crystal  space group  system  functional  remark  result  experiment
LiTiRuP  F-43m  -  r2SCAN meta-GGA  -  density 6.139 g/cm³; mean nearest-neighbour distance 2.541 Å; a 5.869 Å; average of the 8 shortest interatomic distances from the P site 2.541 Å  -
monoclinic ordered In0.5Ga0.5Se0.5S0.5  Pm, No. 6  -  PET-OMAD-S (machine-learned potential)  -  volume per atom 28.2 Å³ per atom  -
trigonal ZnPdSb2  P-3m1, No. 164  -  r2SCAN meta-GGA  -  volume per atom 21.6 Å³ per atom  -
K2MoOBr5  I4mm  -  HSE06 hybrid DFT  -  maximum atom-resolved spin moment 0.485 μ_B  -
trigonal PtSn2S3Se3  P3m1, No. 156  +1.2% uniaxial strain along [0001]  r²SCAN+D3(BJ)  -  volume per atom 23.2 Å³ per atom  -
trigonal Hf3SSe2Te3  P3m1, No. 156  -1.5% biaxial strain in the (0001) plane  rVV10  -  lowest optical-branch frequency at the BZ center (negative for an imaginary mode) 17.84 cm-1  -
hexagonal PdBaSb  P-6m2, No. 187  -  DFT (PBEsol)  doubtful: two programs disagree under PBEsol  phonon contribution to the basal-plane electrical resistivity at room temperature 24.35 uOhm cm; ρc (phonon-limited, 300 K) 264.4 uOhm cm; electron-phonon mass enhancement parameter λ 0.521  -
ZrHf2SSe5  P3m1  at 1 GPa  rVV10  -  volume per atom 24.7 Å³ per atom  -
Al3P2As  Imm2  +1% biaxial strain in the (100) plane  B1WC  -  calculated Eg (direct) 2.272 eV  -
rhombohedral AlCdPSe  R3m, No. 160  -  PET-MAD-S 1.6 (machine-learned potential)  without LO-TO splitting  highest phonon wavenumber at q = 0 (without LO–TO splitting) 402 cm-1  -
rock-salt PbTe  -  +3.6% uniaxial strain along [111], other dimensions held  DD-RSH-CAM  -  calculated band gap 0.88 eV  unstrained PbTe (Fm-3m): band gap = 0.3 eV (298 K)
Hf2ZrTaTi8  C2/m  -  r2SCAN meta-GGA  -  density 7.529 g/cm³; mean nearest-neighbour distance 2.751 Å; a 7.528 Å; lattice parameter b 8.094 Å; unit-cell edge length c 7.516 Å; lattice angle β of the conventional cell 102.9 degrees  -